DFT results

Within r2SCAN, a neutral vacancy on the Mn sublattice (VMn) in Mn₂K₃O₈ (R-3m) (cell size N_atoms = 26) is found to have a N(E) within ~0.4 eV of EF of 0.384 states/eV per atom, a spin polarization around the Fermi energy of 47.40 %, a net μ_spin per cell of 6.999 Bohr magnetons and a largest single-site spin moment (m_max) of 1.515 Bohr magnetons.